Computed values

With r2SCAN with HSE06 band edges, we obtain for a Ru interstitial (Ru_i) in α-BeO (remark: a lower state may be missing; less sure for a partly filled d or f shell; a charge may not be stable; an unsure finite-size correction; the carriers may be the host's own; the host's gap may be too narrow) a trap level Et − Ev (5+/4+) of 0.09 eV and a trap depth Ec − Et (5+/4+) of 9.48 eV. With r2SCAN+rVV10//rev-vdW-DF2, we obtain for CHCNCH adsorbed on Ru(10-11) (remark: the same calculation in rev-vdW-DF2 missed its lab check) an energy of formation from CH4(g), NH3(g) and H2(g) of 3.80 eV. Calculations on the reaction 1/2 O2(g) → O(surface) on O-modified Cl:Si0.5Ge0.5(100)-(2×1) (6.5 O adsorbed per nm², initially one Cl per dimer atom) (1.23 nm² cell) with r2SCAN+rVV10 (remark: this method missed its lab check on metals; a rebuilt layer, which a real surface needn't reach; one random arrangement of the alloy) yield a cumulative average reaction energy up to this coverage, starting from zero of -3.91 eV and a coverage-averaged reaction energy, 3.3 nm⁻² → this coverage of -3.97 eV. With HSE06 hybrid DFT, we obtain for C-site Cl (ClC) in 4H-SiC (on the hexagonal site of C, net spin 1 μB at charge +2 and 0 μB at charge +1) (remark: the spin is unsure; such values missed their lab check) a lattice relaxation energy in charge state +2, starting from the relaxed structure of charge state +1 of 0.44 eV, a Huang–Rhys factor in charge state +2, starting from the geometry of charge state +1 of 7.1, an energy of the effective phonon mode at charge +2, 1D configuration coordinate for the +2/+1 transition of 56 meV, a lattice relaxation energy in charge state +1, starting from the relaxed structure of charge state +2 of 0.30 eV, a Huang–Rhys factor in charge state +1, starting from the geometry of charge state +2 of 4.6 and an energy of the effective phonon mode at charge +1, 1D configuration coordinate for the +2/+1 transition of 54 meV. With RPBE + transition-state theory with r2SCAN vibrations, we obtain for rhodium–silicon divacancy in RhSi (Pnma, no. 62) (remark: the same calculation in r2SCAN missed its lab check on diffusion in compounds; a lower path may exist) a log10 Dd ∥ c (defect diffusivity in cm²/s, T = 300 °C) of -17.6. Calculations on gaseous Sb(vinyl)Cl2⁻ (doublet, anion of: dichloro(vinyl)antimony) with ωB97X-D3(BJ) yield a r(Sb-C) (center to ligand) of 2.122 Å, a minimum center–ligand bond length r(Sb–Cl) of 2.598 Å, a max. central atom-ligand distance d(Sb-Cl) of 2.618 Å, a minimum bond angle θ(C–Sb–Cl) of 84 degrees, a widest C–Sb–Cl angle of 90 degrees and a ∠Cl–Sb–Cl of 174 degrees. Calculations on an isolated slab with 5 metal-atom layers built from bulk P42/nmc ZrO2 in the (101) orientation (indexed on a 3.6 × 3.6 × 5.2 Å cell, with 2 × (O replaced by NH) on each face per 45 Å² cell) with PBEsol on r2SCAN+rVV10 geometries (remark: not checked against measurements) yield a surface energy (mean of both faces, relative to the crystal and free NH3 and H2O at 0 K) of 1.87 J/m², an energy with respect to the bulk monoclinic (P21/c) phase and isolated NH3 and H2O molecules at 0 K of 610.1 meV per cation, a relative energy of the parent bulk polymorph, referenced to bulk monoclinic P21/c of 78.7 meV per cation and an energy per O-to-NH exchange on the clean film by reaction with NH3 and loss of H2O (products minus reactants) of 0.967 eV. Calculations on the etch step (*O)3Si(OH) + HF(g) → (*O)2SiF(OH) + *OH (HF breaking the Si-O back bond) on amorphous SiO2 with 4.1 OH per nm² (at a site where one Si atom starts bonded to O at 1.60, O at 1.63, O at 1.64, O at 1.64 Å, 1.45 nm² cell) with transition-state theory on ωB97M-V//r2SCAN+rVV10 (remark: r2SCAN+rVV10 missed its lab check on barriers; a higher saddle may lie on the way; one patch of a glass that a learned potential made; one site of one small amorphous model; the surface is metastable, as it has a lower form) yield a log10 of the reaction rate per free site (s⁻¹) from the gas at 1 Torr and 25 °C of -10.7, a log10 of the reaction rate per free site (s⁻¹) from the gas at 1 Torr and 250 °C of -5.1, a log10 of the reaction rate per free site (s⁻¹) from the gas at 1 Torr and 600 °C of -2.1, a base-10 logarithm of the forward rate constant in s⁻¹ at 25 °C, with the adsorbed state as the initial state of -9.9, a base-10 logarithm of the forward rate constant in s⁻¹ at 250 °C, with the adsorbed state as the initial state of -0.4 and a base-10 logarithm of the forward rate constant in s⁻¹ at 600 °C, with the adsorbed state as the initial state of 4.7.